Calculated properties

DFT (PBEsol) run on alpha′-Ag3In in Pm-3m, Cr substituting for Ag, 1 in 24 finished: spin polarization around the Fermi energy = 2.04 %, largest on-site spin moment = 3.679 μB
DFT (PBEsol) run on trigonal FeCo3Pd2(11-20) surface in P3m1, 3.9 Å thin film (remark: doubtful) finished: spin polarization around the Fermi energy = -68.72 %
DFT (PBEsol) run on hexagonal SmPdZn(10-10) surface in P-62m, 6.2 Å thin film finished: spin polarization around the Fermi energy = 92.42 %, largest on-site spin moment = 5.691 μB
r2SCAN meta-GGA run on Co2NiCu3 in P3m1, (11-20) surface, 4.9 Å film (remark: doubtful) finished: spin polarization around the Fermi energy = -43.28 %
r2SCAN meta-GGA run on V3Mo5N8 in P-6m2, Ti substituting for V (site 1 of 2), 16.7% Ti finished: spin polarization around the Fermi energy = -5.59 %, total spin magnetic moment of the cell = 2.899 μB, largest on-site spin moment = 0.658 μB
optPBE-vdW run on orthorhombic V2TaMoS8 in Imm2 finished: spin polarization around the Fermi energy = -17.66 %, largest on-site spin moment = 0.824 μB
r2SCAN meta-GGA run on Cs2MoBr6 in Fm-3m, Se substituting for Br, 1 in 24 finished: spin polarization around the Fermi energy = 98.54 %, total spin magnetic moment of the cell = 7 μB, largest on-site spin moment = 1.634 μB
r2SCAN meta-GGA run on Ti2VSn, slab cut parallel to the (110) plane, slab thickness of about 12 Å, indexed in the ordered cell, Sn atoms nearest the surface replaced with Si finished: spin polarization around the Fermi energy = -29.94 %, largest on-site spin moment = 2.277 μB
r2SCAN meta-GGA run on Heusler Rh2NiSn, Co-for-Rh substitution, sublattice concentration 1/16 (remark: doubtful: the average over energy may be far from the value at the Fermi level itself, and can even change the other way) finished: spin polarization around the Fermi energy = -55.67 %
r2SCAN meta-GGA run on cubic Sr3LaFe4O12 in Im-3m (remark: doubtful) finished: spin polarization around the Fermi energy = 0.25 %
r2SCAN meta-GGA run on EuTl3 in Pm-3m, (111) surface, 8.2 Å film finished: spin polarization around the Fermi energy = 29.65 %, largest on-site spin moment = 6.603 μB
rSCAN run on Ir, substitutional Co dopant, 12.5% Co-doped finished: spin polarization around the Fermi energy = -1.64 %
GAM run on trigonal Ni2In3 in P-3m1, Mn-for-In substitution (11-fold site), sublattice concentration 1/18 finished: spin polarization around the Fermi energy = -0.95 %, total spin magnetic moment of the cell = 4.438 μB, largest on-site spin moment = 4.071 μB
BEEF-vdW run on tetragonal U2Ni2In in P4/mbm, Mg-for-In substitution, sublattice concentration 1/6 (remark: doubtful: the average over energy may be far from the value at the Fermi level itself, and can even change the other way) finished: spin polarization around the Fermi energy = 59.83 %
TM run on tetragonal Pd9NiIn2 in P4/mmm, Ag-for-Pd substitution (site 3 of 4), sublattice concentration 1/18 (remark: doubtful) finished: spin polarization around the Fermi energy = -22.76 %, total spin magnetic moment of the cell = 3.056 μB, largest on-site spin moment = 0.793 μB
DFT (PBEsol) run on tetragonal Ni8Ge in I4/mmm (remark: doubtful: the average over energy may be far from the value at the Fermi level itself, and can even change the other way) finished: spin polarization around the Fermi energy = -30.90 %